InGaZnO<sub>4</sub> quenched into the amorphous state at 270 K ps⁻¹, O atom (of a hydroxyl; neighbours Zn at 1.97 Å (which has 4 O), In at 2.29 Å (6 O), In at 2.50 Å (6 O); H at 0.987 Å; 0.99 Å from the defect) at interstitial H (charge -1; as a hydroxyl; nearest metals Zn at 2.2 Å, Zn at 2.3 Å, In at 2.5 Å, In at 2.6 Å and In at 2.7 Å) by r²SCAN (remark: not checked against measurements; a learned potential made the glass; metals trap two of the electrons, and in HSE06 such forms are almost never as stable as charge +1; includes a lasting rearrangement of the glass; without the cell's charged background, about 0.2 eV higher per unit of positive charge; with the core hole its sign may differ) -> initial-state ΔBE(O 1s) vs. the O mean in the defect-free film 0.71 eV, initial-state oxygen 1s core-electron binding energy minus that of the same atom without the defect 0.97 eV